| compound | space group | system | functional | remark | calculated band-gap energy [eV] |
|---|---|---|---|---|---|
| SbNTe | P21/c | +1% biaxial strain in the (001) plane | GW (G0W0@r2SCAN) | doubtful: the cells may differ in a second way, such as a distortion that only some of them made, so their differences needn't come from the stated change | 1.59 |
| Cu2HgGeSe2Te2 | Fmm2 | - | DFT-HSE06 | doubtful | 0.25 |